DFT results

Q: What does transition-state theory on PBEsol with r²SCAN+rVV10's prefactor give for a single Cu adatom at a B step (with a triangular microfacet) of Cu(111) (remark: the same calculation in r2SCAN+rVV10 missed its lab check on barriers)?
A: The step-edge diffusion hop rate per path along the lower side of the step at 25 °C is 2.6e+06 s⁻¹, the step-edge diffusion hop rate per path along the lower side of the step at 100 °C is 4.1e+07 s⁻¹, the step-edge diffusion hop rate per path along the lower side of the step at 250 °C is 9.5e+08 s⁻¹ and the step-edge diffusion hop rate per path along the lower side of the step at 400 °C is 5.4e+09 s⁻¹.

Q: What does transition-state theory on RPBE with PBEsol's prefactor give for an isolated Rh adatom at an Si-alloyed A-type step edge on Rh(111) (Si in alternate edge sites) (remark: the same calculation in r2SCAN+rVV10 missed its lab check on barriers; the adatom is metastable, as it's lower once it enters or rearranges the surface; the added element's arrangement is assumed)?
A: The step-edge diffusion hop rate per path along the lower side of the step at 25 °C is 0.051 s⁻¹, the step-edge diffusion hop rate per path along the lower side of the step at 100 °C is 32 s⁻¹, the step-edge diffusion hop rate per path along the lower side of the step at 250 °C is 48000 s⁻¹ and the step-edge diffusion hop rate per path along the lower side of the step at 400 °C is 2.8e+06 s⁻¹.

Task: estimate the transition-state theory on r²SCAN+rVV10 with PBEsol's prefactor result for a single Ru adatom at a B step (with a triangular microfacet) of Ru(0001), with Ag in every third edge site (remark: this method missed its lab check on barriers; the adatom is metastable, as it's lower once it enters or rearranges the surface; the program warned about an electronic state; functionals disagree on its spin; the slab's magnetism may be an artefact; the added element's arrangement is assumed).
Answer: step-edge diffusion hop rate per path along the lower side of the step at 25 °C 2.1e-05 s⁻¹, step-edge diffusion hop rate per path along the lower side of the step at 100 °C 0.054 s⁻¹, step-edge diffusion hop rate per path along the lower side of the step at 250 °C 410 s⁻¹ and step-edge diffusion hop rate per path along the lower side of the step at 400 °C 58000 s⁻¹

Q: What does transition-state theory on RPBE with r²SCAN+rVV10's prefactor give for an isolated Ir adatom at an Ta-alloyed A-type step edge on Ir(111) (Ta in alternate edge sites) (remark: the same calculation in r2SCAN+rVV10 missed its lab check on barriers; the added element's arrangement is assumed)?
A: The step-edge diffusion hop rate per path along the lower side of the step at 25 °C is 4.4e-10 s⁻¹, the step-edge diffusion hop rate per path along the lower side of the step at 100 °C is 1.1e-05 s⁻¹, the step-edge diffusion hop rate per path along the lower side of the step at 250 °C is 1.2 s⁻¹ and the step-edge diffusion hop rate per path along the lower side of the step at 400 °C is 760 s⁻¹.